When the reaction MoCl5 → MoCl4* + Cl* at a full inhibitor layer of imidazole (bound by imidazole → C3H3N2* + ½ H2; 5.9 per nm²) on clean Mo(110) (surface cell area 1.54 nm²) is calculated with r2SCAN+rVV10 (remark: not checked against measurements), the TS energy relative to separated reactants is -2.25 eV and the reaction energy with the products still adsorbed, referenced to the separated reactants is -3.76 eV. When the reaction Ru(tmm)(CO)3 → Ru(tmm)(CO)2* + CO (Ru(tmm)(CO)3 = tricarbonyl(trimethylenemethane)ruthenium) at a full inhibitor layer of acetylacetone (enol) (bound by Hacac + OH* → C5H7O2* + H2O; 3.1 per nm²) on OH-terminated amorphous Ta₂O₅ (4.7 OH nm⁻²) (at a gas pressure of 10 Pa, in a 1.27 nm² simulation cell) is calculated with transition-state theory on ωB97M-V//r2SCAN+rVV10 (remark: not checked against measurements; an unconfirmed saddle; one patch of a glass that a learned potential made; the slab has a lower form; with estimated vibrations), the log10 of the site-normalized net reaction rate in s⁻¹ at 150 °C, with competing channels neglected is -14.2, the log10 of the site-normalized net reaction rate in s⁻¹ at 250 °C, with competing channels neglected is -11.6 and the log10 of the site-normalized net reaction rate in s⁻¹ at 350 °C, with competing channels neglected is -9.9.